DFT results

formula & space group & system & theory & remark & mean electron mass [m_e] & lab value \\
\hline
Ca$_2$TiSnO$_6$ (calcium titanium tin oxide) & P4/mmm, No. 123 & - & PBE+U & doubtful & 0.75 & - \\
ZnSnSeTe & P$\bar{6}$m2, No. 187 & - & r2SCAN+D3(BJ) & - & 0.21 & - \\
α-NaFeO2-type LISe & - & in the unit cell of LiGdSe$_2$ & revTPSS & - & 0.39 & - \\
H$_2$InFeO$_4$ & Pm, No. 6 & - & PBE & not the ground state; doubtful & 3.50 & - \\
chalcopyrite ZGP & I$\bar{4}$2d, No. 122 & - & PBEsol & - & 0.36 & - \\
wurtzite magnesia & P6$_3$mc, No. 186 & - & PBE+D3(BJ) & - & 0.35 & - \\
GeTeO4 & Cmmm & - & LDA & - & 0.85 & - \\
SiGe$_3$C$_4$ & P$\bar{4}$3m, No. 215 & under uniaxial strain of -1% in the [001] direction & AM05 & - & 0.39 & - \\
Ba$_3$ZrTi$_2$O$_9$ (barium zirconium titanium oxide) & P4mm, No. 99 & 15 GPa & vdW-DF2 & - & 0.63 & - \\
KScTi$_2$O$_6$ (potassium scandium titanium oxide) & Fm$\bar{3}$m, No. 225 & - & mBJ & - & 0.88 & - \\
TaNbO$_5$ (tantalum niobium oxide) & P2/m, No. 10 & biaxial ε$_∥$ = +1%, (100) plane & LAK & doubtful & 0.73 & - \\
LiCH3O3 & Pna21 & -1.5% biaxial strain in the (001) plane & PBEsol+D3 & - & 2.77 & - \\
Sn$_3$ZnO$_4$ (tin zinc oxide) & R3m, No. 160 & 1 GPa & rev-vdW-DF2 & - & 0.65 & - \\
Li$_7$TaO$_6$ (lithium tantalum oxide) & R3, No. 146 & +1.5% biaxial (0001) strain at constant perpendicular cell length & r2SCAN & doubtful & 2.71 & - \\
LaBiGa$_2$O$_6$ (lanthanum bismuth gallium oxide) & P4/mmm, No. 123 & 6 GPa & PBE & doubtful & 0.43 & - \\
CsP$_2$BiSe$_6$ & P2$_1$, No. 4 & - & PBE+D4 & - & 1.25 & - \\
MgZn$_2$O$_3$ (magnesium zinc oxide) & Imm2, No. 44 & under uniaxial strain of -2% in the [010] direction & vdW-DF & - & 0.25 & - \\
GeSi$_5$C$_6$ & P3m1, No. 156 & under uniaxial strain of -3% in the [11$\bar{2}$0] direction & GFN1-xTB (tight binding) & - & 0.65 & - \\
Bi$_4$S$_3$Te$_3$ & Cm, No. 8 & +2.4% biaxial (100) strain at constant perpendicular cell length & PBE+D3(BJ) & - & 0.25 & - \\
zinc-blende ZnSe & F$\bar{4}$3m, No. 216 & - & GLLB-SC & - & 0.12 & electron mass = 0.137 m_e (bare mass, polaron effect removed, cyclotron resonance) \\
hafnium zirconate & P2$_1$, No. 4 & biaxial ε$_∥$ = -0.8%, (100) plane & PBE & - & 1.60 & - \\
In$_5$AlP$_4$As$_2$ & Cm, No. 8 & - & PBEsol & - & 0.05 & - \\
Li$_3$AgO$_3$ (lithium silver oxide) & P4$_2$/mnm, No. 136 & - & r2SCAN & - & 1.20 & - \\
platinum(IV) selenide & - & isolated sheet, +0.5% in-plane uniaxial strain perpendicular to the shortest lattice vector & LDA (VWN) & doubtful & 0.28 & - \\